DFT results

crystal	symmetry	theory	remark	energy of formation [eV per atom]
SnCl2O3S2	P3121	TM	doubtful: it includes the strain energy of another functional's geometry	-0.83
IrSc₃O₆	R3̄, no. 148	DFT-PBEsol	-	-2.84
Li₂GeTe₃	P1, no. 1	DFT-PBEsol	-	-0.46
Zn₂Cu₂AgAu₂	C2/m, no. 12	DFT-PBEsol	-	-0.10
MnAu3	I4/mmm	DFT-r2SCAN	not the ground state	-0.21
BiInAg	R3m, no. 160	PET-OMAD-S (machine-learned potential)	-	0.08
La₂CCl₂	P3̄m1, no. 164	r2SCAN+D3(BJ)	-	-1.71
CrNa₂F₆	P3̄, no. 147	PBE+U	-	-2.88
SnCuPtSc	F4̄3m, no. 216	RPA@r2SCAN	-	-0.74
Tl₃SbBr₆	Fm3̄m, no. 225	WC	-	-0.88
HfCu	Pm3̄m, no. 221	DFT-PBEsol	-	-0.09
Cr₂NbZrGe₂	P4mm, no. 99	RPA@PBEsol	doubtful: it includes the strain energy of another functional's geometry	-0.44
AlIn₂PAs₂	Imm2, no. 44	PET-OMat-S (machine-learned potential)	-	-0.32
MoW₅N₆	P3m1, no. 156	DFT-r2SCAN	-	-0.14
NiPt₃S₈	R3̄m, no. 166	DFT (LDA)	doubtful: it includes the strain energy of another functional's geometry	-0.52
Ti₂BiNaO₆	C2/m, no. 12	DFT (LDA)	doubtful: it includes the strain energy of another functional's geometry	-2.71
ZnBeCdMgS₄	I4̄, no. 82	DFT-r2SCAN	-	-1.12
Ag₃BrI₂	Imm2, no. 44	DFT-HSE06	doubtful: it includes the strain energy of another functional's geometry	-0.49
C₁₄Cl₈S₂	P2₁/c, no. 14	r2SCAN+D3(BJ)	-	-0.08
Y4PAsSb2	P2/m	DFT-HSE06	doubtful: it includes the strain energy of another functional's geometry	-1.59
ordered Ga₀.₇₅Al₀.₂₅N	Cm, no. 8	PBEsol+D3	doubtful: it includes the strain energy of another functional's geometry	-0.81
Ga₂InZnBa	Imm2, no. 44	DFT-PBEsol	-	-0.41
Ga6AsSb5	R3	DFT-r2SCAN	-	-0.25
C₆H₈In₂O₄	P1̄, no. 2	SevenNet-l3i5+D3(BJ) (machine-learned potential)	-	-0.51